Computed values

formula & symmetry & method & DOS at EF [per eV per atom] \\
\hline
AlMoHf₆ & I4/mmm & r²SCAN & 0.75 \\